Simulation summary

[PET-MAD-S 1.6 (machine-learned potential)] CsPd2F5 (cesium palladium fluoride) (No. 74), +1.5% equibiaxial strain in (001): energy relative to the unstrained structure = 1.584 meV/atom, mean biaxial stress (tension positive) = 0.965 GPa
[PBEsol] Ba-Hg-Pb compound BaHgPb (No. 12), (001) biaxial strain, ε_∥ = +4.5%, ε_⊥ = 0: energy relative to the unstrained structure = 29.72 meV/atom, mean biaxial stress (tension positive) = 3.050 GPa
[WC] Au-Pb compound Au2Pb (No. 227), +1.2% equibiaxial strain in (110): energy relative to the unstrained structure = 2.365 meV/atom, mean biaxial stress (tension positive) = 1.537 GPa
[PBE] tungsten trioxide (No. 221), +1.6% equibiaxial strain in (111): energy relative to the unstrained structure = 6.247 meV/atom, mean biaxial stress (tension positive) = 4.625 GPa
[PET-OMat-S (machine-learned potential)] vanadium dioxide(B) (No. 12), shear strain of +5.4% between the [010] and [001] directions: energy relative to the unstrained structure = 4.956 meV/atom, shear stress = 2.672 GPa
[LDA] ordered SnS0.5Se0.5 (No. 38), -2% equibiaxial strain in (001): energy relative to the unstrained structure = 8.450 meV/atom, mean biaxial stress (tension positive) = -2.858 GPa
[CHGNet 0.3.0+D3(BJ) (machine-learned potential)] antimony telluride (No. 166), (0001) biaxial strain, ε_∥ = -1.5%, ε_⊥ = 0: energy relative to the unstrained structure = 3.387 meV/atom, mean biaxial stress (tension positive) = -1.187 GPa
[PET-OMat-S (machine-learned potential)] Fe-Co-Pt-Ni compound Fe4CoPt2Ni (No. 8), -1.5% equibiaxial strain in (001): energy relative to the unstrained structure = 4.344 meV/atom, mean biaxial stress (tension positive) = -3.792 GPa
[SevenNet-l3i5 (machine-learned potential)] NbMoCN (P3m1), +3% uniaxial strain along [1-100], other dimensions held: energy relative to the unstrained structure = 11.41 meV/atom, uniaxial stress σ (positive in tension) = 10.36 GPa
[PBE+D3(BJ)] In3GaSe3S (P3m1), +3% biaxial strain in the (0001) plane: energy relative to the unstrained structure = 11.56 meV/atom, mean biaxial stress (tension positive) = 2.110 GPa
[MACE-MPA-0 (machine-learned potential)] Fe-Co-Pt compound Fe6CoPt (No. 123), uniaxial [110] strain of -3%: energy relative to the unstrained structure = 4.868 meV/atom, uniaxial stress σ (positive in tension) = -4.318 GPa
[PET-OMat-S (machine-learned potential)] ordered Sc0.6Al0.4N (No. 71), shear strain of +4.5% between the [100] and [001] directions: energy relative to the unstrained structure = 6.385 meV/atom, shear stress = 4.441 GPa